DFT results

## RbAgF2 (rubidium silver fluoride) (R-3m)
PBEsol results
remark: doubtful
directionally averaged hole effective mass (harmonic mean): 4.268 m_e

## Au2ClCs2HRb2 (P2/m)
r2SCAN results
remark: doubtful
directionally averaged hole effective mass (harmonic mean): 0.880 m_e

## Al6P2AsSb3 (P3m1)
PBEsol results
remark: doubtful: the gap is so narrow that the bands may be inverted
directionally averaged hole effective mass (harmonic mean): 0.275 m_e

## Rb2NaInBr4 (rubidium sodium indium bromide) (P2/m)
rMS-RPBEl results
remark: doubtful
directionally averaged hole effective mass (harmonic mean): 1.902 m_e

## BrI2Sc (Cm)
r2SCAN+D3(BJ) results
remark: doubtful
directionally averaged hole effective mass (harmonic mean): 2.003 m_e

## NaCd2GaSe4 (sodium cadmium gallium selenide) (I-42m)
PBEsol results
directionally averaged hole effective mass (harmonic mean): 0.287 m_e
GH: 12.26 GPa
modulus of elasticity (Hill average): 33.53 GPa
second-order elastic constant C11: 61.25 GPa
second-order elastic constant C12: 38.11 GPa
second-order elastic constant C13: 37.63 GPa

## RbAlTe2 (I4/mcm)
r2SCAN results
directionally averaged hole effective mass (harmonic mean): 0.704 m_e

## AuSbS2 (P-1)
PBEsol+D3(BJ) results
directionally averaged hole effective mass (harmonic mean): 0.519 m_e

## Li2AuCoO4 (lithium gold cobalt oxide) (Pm)
PBEsol results
directionally averaged hole effective mass (harmonic mean): 3.115 m_e
highest Γ-point phonon frequency of the simulation cell: 656.9 cm⁻¹
maximum spin magnetic moment on a single atom: 1.429 μB

## Mg2HgZn2S5 (magnesium mercury zinc sulfide) (R3m)
r2SCAN results
directionally averaged hole effective mass (harmonic mean): 0.534 m_e

## PbHg4Te5 (lead mercury telluride) (Imm2)
r2SCAN results
directionally averaged hole effective mass (harmonic mean): 1.417 m_e

## GeLa2MgO6 (C2/m)
MS1 results
remark: doubtful
directionally averaged hole effective mass (harmonic mean): 1.530 m_e